DFT results

compound	theory	remark	result
Pt(111) on YOF(0001) (rhombohedral oxyfluoride structure)	r2SCAN+rVV10	this method failed a lab check: a work of adhesion's change between two substrates	interface separation energy 0.540 J m⁻²; work of adhesion Wad (at most 2γ_metal) 0.538 J m⁻²; wetting angle θ 138 °
monoclinic As₂Te₃ (001)/tetragonal TmOI (001) interface	r2SCAN+rVV10	-	work of separation per unit area 0.233 J m⁻²; shortest interatomic distance across the interface 3.70 angstrom; interface dipole Δ 0.186 eV
orthorhombic K₂Se₃ (100)/cubic CdSe (110) interface	r2SCAN+rVV10	-	work of separation per unit area 0.557 J m⁻²; shortest interatomic distance across the interface 2.69 angstrom; interface dipole Δ -0.596 eV
R-3m PtCoO2(01-12) on Pnma NiGe(101)	r2SCAN+rVV10	-	work of separation per unit area 2.39 J m⁻²; shortest interatomic distance across the interface 1.89 angstrom; ΔΦ (PtCoO₂ relative to NiGe) 0.266 eV
P42/mnm TaO2(100) on P63/mmc Mg(0001)	r2SCAN+rVV10	-	work of separation per unit area 1.13 J m⁻²; shortest interatomic distance across the interface 1.95 angstrom; ΔΦ (TaO₂ relative to Mg) 0.862 eV
cubic TiRu (110)/monoclinic SrBi₂O₄ (100) interface	r2SCAN+rVV10	this method failed a lab check: work of separation	work of separation per unit area 1.66 J m⁻²
cubic KBr (110)/half-Heusler ThNiSn (110) interface, fit 2	r2SCAN+rVV10	-	work of separation per unit area 0.999 J m⁻²; shortest interatomic distance across the interface 3.10 angstrom; interface dipole Δ -1.45 eV
bcc Nb (111)/trigonal La₂O₃ (0001) interface	r2SCAN+rVV10	this method failed a lab check: work of separation	work of separation per unit area 1.79 J m⁻²
orthorhombic Cu₂SnTe₃ (010)/tetragonal Nb₅Ge₃ (110) interface	r2SCAN+rVV10	-	work of separation per unit area 2.23 J m⁻²; shortest interatomic distance across the interface 2.39 angstrom; ΔΦ (Cu₂SnTe₃ relative to Nb₅Ge₃) 0.729 eV
rhombohedral Ba₂NF (101̄4)/cubic Si (110) interface, fit 3	r2SCAN+rVV10	-	work of separation per unit area 1.61 J m⁻²; shortest interatomic distance across the interface 1.68 angstrom; interface dipole Δ -3.18 eV
fcc Au (100)/orthorhombic PdSe₂ (001) interface	r2SCAN+rVV10	this method failed a lab check: work of separation	work of separation per unit area 1.01 J m⁻²
hexagonal Pm (0001)/α-W (110) interface	r2SCAN+rVV10	-	work of separation per unit area 3.34 J m⁻²; shortest interatomic distance across the interface 2.87 angstrom; ΔΦ (Pm relative to W) -1.61 eV
tetragonal Nb₃B₂ (110)/bcc Mo (110) interface	r2SCAN+rVV10	-	work of separation per unit area 6.79 J m⁻²; shortest interatomic distance across the interface 2.27 angstrom; ΔΦ (Nb₃B₂ relative to Mo) 0.332 eV
orthorhombic Mg₂SiO₄ (100)/zircon-type ZrSiO₄ (110) interface	r2SCAN+rVV10	-	work of separation per unit area 0.706 J m⁻²; shortest interatomic distance across the interface 1.97 angstrom; interface dipole Δ -0.137 eV
rhombohedral AgScO₂ (0001)/orthorhombic SiS₂ (100) interface	r2SCAN+rVV10	-	work of separation per unit area 0.518 J m⁻²; shortest interatomic distance across the interface 2.37 angstrom; interface dipole Δ 0.334 eV
tetragonal AgTcO₄ (001)/monoclinic TaON (100) interface	r2SCAN+rVV10	-	work of separation per unit area 1.40 J m⁻²; shortest interatomic distance across the interface 2.16 angstrom; interface dipole Δ -1.09 eV